Calculated properties

crystal & symmetry & functional & remark & result \\
\hline
HfVTe4 & P2/m & r²SCAN+rVV10 & - & average QTAIM atomic volume of Hf 14.6 Å3; average QTAIM atomic volume of V 11.9 Å3; average QTAIM atomic volume of Te 35.6 Å3 \\
SnCsIO$_{6}$ & P312 & r2SCAN & - & conduction-band effective mass 0.61 mₑ \\
Sr$_{8}$As$_{3}$PBr$_{4}$ & R-3m & r²SCAN+rVV10 & - & bromine 4p occupation number per atom 5.7; centre of gravity of the occupied Br 4p states with respect to the top of the valence band -4.52 eV \\
Rb4RhO5 & I4 & r2SCAN & - & m* of holes parallel to the (001) plane 47 mₑ \\
Al$_{8}$Mn$_{4}$Ca & I4/mmm & r2SCAN & With all its spins parallel, the crystal lies 18 meV per spin above this order in r2SCAN, which is far more than in the model. So its spins don't follow the model, and none of these values can be relied on & average spin moment per Mn atom including induced moments 2.89 Bohr magnetons \\
Sc$_{5}$Se$_{6}$ & C2/m & r2SCAN & - & absorptive part of the interband relative permittivity at 3 eV 3.9; absorptive part of the interband relative permittivity at 5 eV 8.1 \\
AuNb$_{4}$C$_{2}$Sb & P-6m2 & r2SCAN & - & absorptive part of the interband relative permittivity at 0.5 eV 52; absorptive part of the interband relative permittivity at 0.75 eV 68; absorptive part of the interband relative permittivity at 1 eV 64; absorptive part of the interband relative permittivity at 1.25 eV 47; absorptive part of the interband relative permittivity at 1.5 eV 32; absorptive part of the interband relative permittivity at 2 eV 21 \\
UCaSr$_{2}$S$_{6}$ & P2$_{1}$/c & HSE06 & - & computed bandgap energy 2.36 eV \\